When hexagonal Hg2Th in P63/mmc (biaxial ε_∥ = -1.2%, (10-10) plane) is calculated with WC, the density of states within about 0.2 eV of the Fermi level is 0.463 states/eV per atom.

We ran GGA-PBE on rhombohedral HfNbO4 in R-3m (using the HfTiO4 cell parameters) and found that its density of states within about 0.2 eV of the Fermi level is 0.985 states/eV per atom.

When rhombohedral N5NbTi4 in R-3m (-1.6% uniaxial strain parallel to [0001]) is calculated with GGA-PBEsol, the density of states within about 0.2 eV of the Fermi level is 0.430 states/eV per atom, the energy relative to the unstrained cell is 2.832 meV/atom and the uniaxial stress, positive in tension is -5.766 GPa.

We ran GGA-PBEsol on monoclinic N5Nb2Ta2Ti in C2/m and found that its density of states within about 0.2 eV of the Fermi level is 0.352 states/eV per atom.

We ran GGA-PBEsol on hexagonal CuIr in P-6m2 and found that its density of states within about 0.2 eV of the Fermi level is 1.168 states/eV per atom, its mean Fermi velocity is 3.013 10⁵ m/s, its shear modulus (Hill average) is 98.14 GPa, its Young's modulus (Hill average) is 262.3 GPa, its elastic constant C11 is 475.6 GPa and its elastic constant C12 is 220.5 GPa.

As measured, Tm (P63/mmc) has an ordered moment of 7 μB (hexagonal, for Tm, neutron diffraction). We ran GGA-PBE on hcp Tm in P63/mmc and found that its density of states within about 0.2 eV of the Fermi level is 11.10 states/eV per atom, its mean Fermi velocity is 0.343 10⁵ m/s, its spin polarisation near the Fermi level is -91.19 % and its largest spin moment on one atom is 1.211 μB.

When trigonal SSe3WZr in P3m1 is calculated with DFT-LDA (remark: doubtful), the density of states within about 0.2 eV of the Fermi level is 0.205 states/eV per atom.

We ran r2SCAN meta-GGA on CsCl-type CoSi in Pm-3m and found that its density of states within about 0.2 eV of the Fermi level is 0.343 states/eV per atom, its spin polarisation near the Fermi level is -46.13 %, its largest spin moment on one atom is 0.943 μB and its energy relative to the P213 structure is 154.3 meV/atom.

When unstrained FePd3 (Cu3Au type, Pm-3m) is measured, the ordered moment is 2.73 μB (for Fe, 300 K, neutron diffraction and magnetization). We ran SCAN on cubic FePd3 in Pm-3m (using the Ni3Fe cell parameters) and found that its density of states within about 0.2 eV of the Fermi level is 0.580 states/eV per atom, its mean Fermi velocity is 4.227 10⁵ m/s, its spin polarisation near the Fermi level is -51.58 % and its largest spin moment on one atom is 3.138 μB.

When hexagonal ReS4W in P-6m2 is calculated with MS2, the density of states within about 0.2 eV of the Fermi level is 0.602 states/eV per atom.

When tetragonal Al3Ru3Ti2 in P-4m2 (biaxial ε_∥ = -0.8%, (100) plane) is calculated with r2SCAN meta-GGA, the density of states within about 0.2 eV of the Fermi level is 0.469 states/eV per atom.

When BiTe3 in R3m is calculated with PBE+D3(BJ), the density of states within about 0.2 eV of the Fermi level is 0.645 states/eV per atom and the mean Fermi velocity is 7.605 10⁵ m/s.

We ran GGA-PBEsol on monoclinic CoHfNi2Si4 in Pm (at 20 GPa) and found that its density of states within about 0.2 eV of the Fermi level is 0.406 states/eV per atom.

We ran GGA-PBE on CaCdAlSi2 in P3m1 (on the lattice of SrCdAlSi2) and found that its density of states within about 0.2 eV of the Fermi level is 0.387 states/eV per atom.

When hcp Cd in P63/mmc is calculated with GGA-PBEsol, the density of states within about 0.2 eV of the Fermi level is 0.228 states/eV per atom and the mean Fermi velocity is 13.89 10⁵ m/s.

We ran DFT-LDA on orthorhombic ordered Ta0.5Nb0.5Mo in Pmmm and found that its density of states within about 0.2 eV of the Fermi level is 0.616 states/eV per atom and its mean Fermi velocity is 7.257 10⁵ m/s.

When rhombohedral KS2Ti in R-3m (biaxial ε_∥ = -1.5%, (11-20) plane) is calculated with GGA-PBEsol, the density of states within about 0.2 eV of the Fermi level is 0.479 states/eV per atom, the mean Fermi velocity is 2.105 10⁵ m/s, the spin polarisation near the Fermi level is 48.76 % and the largest spin moment on one atom is 0.775 μB.

When trigonal ordered CoNiSi0.5Ge0.5 in P3m1 is calculated with GGA-PBEsol, the density of states within about 0.2 eV of the Fermi level is 0.750 states/eV per atom, the spin polarisation near the Fermi level is -7.07 % and the largest spin moment on one atom is 0.090 μB.

We ran GGA-PBE on monoclinic Al2NiZn in P21/m (biaxial ε_∥ = -1%, (010) plane) and found that its density of states within about 0.2 eV of the Fermi level is 0.315 states/eV per atom, its energy relative to the unstrained cell is 1.538 meV/atom and its mean in-plane stress, positive in tension is -1.787 GPa.

We ran GGA-PBEsol on monoclinic Si2Ti3V2W in Pm and found that its density of states within about 0.2 eV of the Fermi level is 1.131 states/eV per atom.

When HfVO4 in Cmmm (+2.25% uniaxial strain along [001], other dimensions held) is calculated with GGA-PBEsol, the density of states within about 0.2 eV of the Fermi level is 0.546 states/eV per atom, the spin polarisation near the Fermi level is 99.99 %, the largest spin moment on one atom is 1.026 μB, the energy relative to the unstrained cell is 7.024 meV/atom and the uniaxial stress, positive in tension is 9.556 GPa.

We ran DFT-LDA on tetragonal Cu3S4Zn in P4mm and found that its density of states within about 0.2 eV of the Fermi level is 0.369 states/eV per atom.

When trigonal CdGe2SiTe5 in P3m1 (biaxial ε_∥ = -2.4%, (0001) plane) is calculated with DFT-LDA, the density of states within about 0.2 eV of the Fermi level is 0.545 states/eV per atom and the mean in-plane stress, positive in tension is -0.848 GPa.

We ran DFT-LDA on K2VCS in P-6m2 and found that its density of states within about 0.2 eV of the Fermi level is 0.654 states/eV per atom, its spin polarisation near the Fermi level is 31.98 % and its largest spin moment on one atom is 1.207 μB.